Calculated properties

* bare zinc-blende ZnS(110), Cl atom (bonded to Si, and to Zn of the surface) of intact adsorbed SiMe3Cl, coverage 0.82 per nm²: PBEsol ΔSCF on r2SCAN+rVV10 geometries (remark: its lab check passed, but had no case like this) Cl 2p3/2 core-level binding energy (CLBE, from the surface's pre-adsorption vacuum level, aligned to one measured peak) 205.19 eV
* NbAs (I41md), free-standing 2.95 nm thick (001) film, 20 atomic layers, unlike faces with the top one Nb-terminated, with 8.3 O atoms/nm² adsorbed in an ordered layer on the top face, 300 K, current along the less conductive in-plane <100> axis: RPBE on rescaled r2SCAN geometries (remark: not checked against measurements) ballistic conductance normalised to width 6.29 G₀/nm, Sharvin conductance per unit cross section GSh/A 0.164 ×10¹⁵ S/m², area-normalized ballistic conductance relative to bulk 3.07, (σ/τ)/(σ/τ)_bulk at equal constant τ 2.64, ballistic conductance relative to the clean film along the same crystal direction 0.825
* splitting of COOH* into CO* + OH* on the mixed aluminum/ruthenium-terminated RuAl(110) surface: rev-vdW-DF2 (remark: not checked against measurements) energy change of the surface reaction, each species adsorbed on its own -1.27 eV
* isolated Co adatom on Pt(111) covered with 0.25 ML of C: r2SCAN+rVV10 (remark: this method missed its lab check on metal adatoms; the program warned about an electronic state; the added element's arrangement is assumed) adatom binding energy relative to the free atom (negative = bound) -4.061 eV
* bixbyite In2O3 (Ia-3), Mo on In's site next to interstitial O, charge 0, spin 1/2, on the In site with 6 O at a mean 2.19 Å, about C1 symmetry, nucleus: Mo with 7 O at 1.80 to 2.38 Å, part of the defect and with the most spin: DD-PBE0 on HSE06 geometries (remark: transition-metal guests' couplings missed their lab check; the orbital term is left out, and may be large) isotropic hyperfine coupling constant a_iso of ⁹⁵Mo 95.8 MHz, molybdenum-95 axial hyperfine coupling b (A∥ = a + 2b) 34.9 MHz
* bare Rh(111) substrate, ordered monolayer of the phosphonic acid C12H24F3O3P (R-PO(OH)2 → RPO3H* + ½ H2, R = 12,12,12-trifluorododecyl), 4.02 molecules per nm², 1 per cell: rev-vdW-DF2 (remark: this kind of calculation missed its lab check; such changes were mostly too negative) work-function modification Δϕ due to the coating -0.70 eV
* monoclinic ZrO2 (P21/c, no. 14), Cl-for-O substitution paired with a Si-for-Zr substitution, charge -1, at a 3-fold site of O, C1 symmetry: PBEsol at r2SCAN's lattice average Si–O bond length over 2 bonds to the defect Si 1.713 angstrom
* cubic NiSi2 (Fm-3m, no. 225), vacancy-assisted Cu migration, on Si's site, paired with a vacancy of Si: r2SCAN meta-GGA (remark: not checked against measurements; activation energies built on it missed their lab check) Em (3D) 1.59 eV, peak energy of the highest impurity–vacancy exchange step, measured from the most strongly bound impurity–vacancy pair 1.59 eV
* splitting of surface-bound N2H4 into 2 surface-bound NH2 fragments on the (0001) face of ruthenium already carrying 2.9 CH2CHCH2 per square nanometer, 1.02 nm² cell: r2SCAN+rVV10//rev-vdW-DF2 (remark: not checked against measurements) energy change of the surface reaction, each species adsorbed on its own -2.15 eV
* the reaction ZrCp2Cl2* + AlI2* → ZrCp2Cl* + AlClI2* on Al-terminated D023-ZrAl3(110): optB88-vdW//rev-vdW-DF2 (remark: this method puts whole depositions too far uphill) energy change of the surface reaction, each species adsorbed on its own -0.43 eV
* Si–O bond cleavage in Si(OH)F2-OSiH3 (a cluster model of SiO2) by OH⁻ in aqueous solution, no further explicit waters, etchant at 1 mol/L, associative path: DLPNO-CCSD(T)/CBS//B3LYP-D4 plus ωB97M-V/SMD solvation (remark: this method missed its lab check; with so few waters the barrier may be far off) Gibbs free energy barrier at 25 °C (largest rise from the reactants or any preceding minimum) 76.0 kJ/mol, log10 of the Eyring rate constant per bond (s⁻¹) at 25 °C and 1 M etchant -0.5
* fluorinated m-HfO2(-111) at a coverage of 18.3 F atoms nm⁻², surface Hf atom (bonded to 6 F, and to N of the adsorbate; 0.2 Å below the adsorbate-free surface's top heavy atom) beside intact adsorbed HfCp(NMe2)3, coverage 0.76 per nm²: r2SCAN on r2SCAN+rVV10 geometries (remark: the surface is metastable, as it has a lower form; a bond of the surface opens) initial-state Bader charge of Hf (no core hole) 2.72 e
* a-InGaZnO (In:Ga:Zn = 10:1:1), O atom (bonded to 4 In; 2.92 Å from the defect) at an O vacancy holding one H (charge +1; as H on metal; the missing O was bonded to 3 In and 1 Ga; nearest metals Ga at 1.9 Å, In at 2.3 Å, In at 2.5 Å, In at 2.8 Å and In at 3.5 Å): LAK on r2SCAN geometries (remark: such values missed their lab check; a learned potential made the glass) C_Q (e²qQ/h) of ¹⁷O 2.13 MHz
* h-BN-like ZnO with 25% Be substitution on the cation sublattice, layers constrained to be planar, clamped to the wurtzite phase's (0001) plane at 0% biaxial strain, one quasi-random Zn36Be12O48 cell: DFT (PBEsol) (remark: not checked against measurements) a-axis lattice constant 3.092 angstrom, unit-cell edge c 5.066 angstrom
* reaction H2* + Cl* → HCl* + H* on Si-terminated PtSi(011) (axes b < a < c) precovered with 6.3 Cl per nm², 1.58 nm² cell: harmonic transition-state theory on rev-vdW-DF2 (remark: this method missed its lab check on clean surfaces' barriers; the layer rearranges into a higher form than its reference, and a lower one may exist) log₁₀(k1/s⁻¹), forward step, per site with θ = 1 for each adsorbed reactant, T = 200 °C 1.7, log₁₀(k1/s⁻¹), forward step, per site with θ = 1 for each adsorbed reactant, T = 300 °C 3.0, log₁₀(k1/s⁻¹), forward step, per site with θ = 1 for each adsorbed reactant, T = 400 °C 3.8
* aqueous Si(OH)2F-OSi(OH)3 + HF reaction (Si–O cleavage, SiO2 cluster model), 2 further explicit waters, etchant at 1 mol/L, an alternative to the lowest path found, associative path: PBE0-D3(BJ)/SMD//B3LYP-D4 (remark: this method missed its lab check) Gibbs free energy barrier at 25 °C (largest rise from the reactants or any preceding minimum) 42.8 kJ/mol
* gas-phase protolysis NiCp2 + CH3CH2OH → Ni(CH3CH2O)Cp + CpH: ωB97M-V//ωB97X-D3(BJ) Eckart-barrier tunneling enhancement factor at the highest saddle point at 100 °C 0.62, Eckart-barrier tunneling enhancement factor at the highest saddle point at 200 °C 0.65, Eckart-barrier tunneling enhancement factor at the highest saddle point at 300 °C 0.68, Eckart-barrier tunneling enhancement factor at the highest saddle point at 400 °C 0.70
* MoCl5 over fluorinated β-Ga2O3(010) bearing F at 2.9 nm⁻² in terminal and 8.7 nm⁻² in bridging sites, coverage 0.73 per nm², intact: RPBE-D3//r2SCAN+rVV10 (remark: not checked against measurements; the surface is metastable, as it has a lower form; at best metastable, as a reacted form is lower in r2SCAN+rVV10) adsorbate binding energy Eb (more negative = stronger binding) -1.26 eV
* a-InGaZnO (In:Ga:Zn = 2:1:3), O atom (bonded to 1 Ga and 2 Zn; 1.83 Å from the defect) at interstitial H (charge +1; as a hydroxyl; nearest metals Zn at 2.3 Å, Zn at 2.5 Å, Zn at 2.5 Å, Zn at 2.6 Å and Ga at 2.8 Å): r2SCAN meta-GGA (remark: such values missed their lab check; a learned potential made the glass) C_Q (e²qQ/h) of ¹⁷O 4.65 MHz, quadrupole asymmetry parameter η 0.85
* pristine (0001) facet of α-phase Al2O3, O atom (bonded to W, and to Al of the surface) of intact adsorbed WOCl4, coverage 0.73 per nm²: r2SCAN on r2SCAN+rVV10 geometries (remark: partly dissociated, with a bond stretched by over 18%; at best metastable, as a reacted form is lower; a bond of the surface opens; less sure, as electrons probably drifted into a level that the hole pulls down) q_Bader(O) with the core hole (hole charge included) -0.67 e, adsorbate Bader electron gain in the core-hole state (overstates charge transfer) 0.26
* GaSb(110) clean surface, reaction As (adatom) + Sb (top layer) → As (top layer) + Sb (adatom) (incorporation of an adatom), 1.58 nm² cell: rev-vdW-DF2//r2SCAN+rVV10 (remark: not checked against measurements; includes a rearrangement of the surface) incorporation energy (negative if favorable) -0.25 eV
* Si–H bond-breaking reaction of the model silicon cluster SiH(SiH3)2-H with HF2⁻ in water, 1 further explicit water, etchant at 1 mol/L, associative path: ωB97M-V/C-PCM//B3LYP-D4 (remark: this method missed its lab check; no saddle was found, so a constrained structure stands in for it; with so few waters the separated reactants lie too high, so the etchant seems too reactive) free energy of the second transition state (Si–H bond breaking and hydrogen transfer) with respect to the isolated reactants at 25 °C 83.9 kJ/mol
* 3R-MoS2 (R3m), Ga on Mo's site: DD-RSH-CAM (remark: a charge may not be stable; this method missed its lab check) transition level ε(-2/-3) measured down from the CBM 0.11 eV
* 4H-SiC (P63mc, no. 186), B-for-C substitution paired with a S-for-C substitution, 4H polytype, charge +1, Cs symmetry, atom: the defect's B, with 4 Si as neighbours: HSE06 at r2SCAN's lattice highest local vibrational mode (LVM) frequency with only this atom allowed to move 865 cm-1
* surface decomposition of CH3N(CH3)CH2CH2NCH3* to CH3N(CH3)CH2CHNCH3* + H* on the Al termination of NiAl(100): optB88-vdW//rev-vdW-DF2 (remark: the same calculation in rev-vdW-DF2 missed its lab check) reaction barrier measured from the adsorbed reactant 0.86 eV
* amorphous ternary oxide containing gallium and zinc in a mole ratio of 1 to 5, O atom (neighbours Ga at 1.82 Å (which has 4 O), Zn at 1.93 Å (4 O), Zn at 1.96 Å (3 O); 2.5 Å from the defect) at an O vacancy (charge 0; the missing O was bonded to 1 Ga and 3 Zn; nearest metals Zn at 1.5 Å, Zn at 1.6 Å, Zn at 1.6 Å, Ga at 2.6 Å and Zn at 3.2 Å): r2SCAN meta-GGA (remark: not checked against measurements; a learned potential made the glass; with the core hole its sign may differ) initial-state ΔBE(O 1s) vs. the O mean in the defect-free film -0.56 eV, initial-state O 1s core-level shift (CLS) from the same atom's binding energy in the pristine structure -0.36 eV
* alpha-SnO, F-for-O substitution paired with a vacancy on the Sn sublattice, charge -1, atom: O with 3 Sn at 2.10 to 2.12 Å, 2.4 Å from the defect: r2SCAN ΔSCF (remark: such values missed their lab check) O 1s core-level shift relative to the perfect crystal -0.63 eV, initial-state term of ΔEB(O 1s) (defective minus perfect crystal) -0.80 eV, screening contribution to the O 1s binding-energy shift with respect to the pristine crystal 0.17 eV
* amorphous In-Ga-Zn oxide (In:Ga:Zn = 1:2:1), Ga atom (bonded to 4 O; 2.46 Å from the defect) at interstitial H (charge +1; as a hydroxyl; nearest metals Ga at 2.5 Å, Zn at 2.5 Å, Zn at 2.6 Å, In at 2.8 Å and Ga at 3.0 Å): LAK on r2SCAN geometries (remark: such values missed their lab check; a learned potential made the glass) ⁷¹Ga quadrupole coupling C_Q (eQV_zz/h) 17.5 MHz
* MoO2Cl2 adsorbed on Si-terminated Mo3Si(110) precovered with 14.8 H per nm², 1.35 nm² cell: rev-vdW-DF2 (remark: this method missed its lab check on clean surfaces; the layer rearranges into a higher form than its reference, and a lower one may exist; an adsorbed state may be short-lived) adsorption energy ΔE_ads (exothermic negative) -2.37 eV
* amorphous In-Ga-Zn oxide (In:Ga:Zn = 4:1:1), In atom (bonded to 5 O; 2.80 Å from the defect) at interstitial H (charge +1; as a hydroxyl; nearest metals Ga at 2.7 Å, Ga at 2.7 Å, In at 2.8 Å, In at 2.8 Å and In at 3.0 Å): r2SCAN meta-GGA (remark: such values missed their lab check, which had only other elements; a learned potential made the glass) ¹¹⁵In quadrupole coupling C_Q (eQV_zz/h) 163 MHz, quadrupole asymmetry parameter η 0.37
* WOF adsorbed on the O-precovered (9.6 nm⁻²), Si-terminated (112) surface of tetragonal WSi2, 1.24 nm² cell: RPBE//rev-vdW-DF2 (remark: the same calculation in rev-vdW-DF2 missed its lab check on clean surfaces; the surface itself rearranges; the layer rearranges into a higher form than its reference, and a lower one may exist; the layer has a lower arrangement that the search missed; the search may have missed a lower arrangement of the layer; may include a further rebuilding of the surface) adsorption energy ΔE_ads (exothermic negative) -4.62 eV
* additional S atom in a-TiN, mean over cells, no tunneling: RPBE + harmonic transition-state theory on rescaled r2SCAN geometries and vibrations (remark: not checked against measurements; a site's energy may be too low, if the glass itself settled; a most stable site has a host atom moved to another place, and a lower one may have been missed; an unconverged hop may be higher; one hop may have a higher saddle; mostly host atoms move at a saddle, so the prefactor is poor; for H in metallic glasses such barriers are mostly above the measured ones; a learned potential made the glass; may be off by several orders of magnitude) common logarithm of the diffusion coefficient D (m² s⁻¹) at 25 °C -83.6, common logarithm of the diffusion coefficient D (m² s⁻¹) at 100 °C -68.2, common logarithm of the diffusion coefficient D (m² s⁻¹) at 400 °C -40.9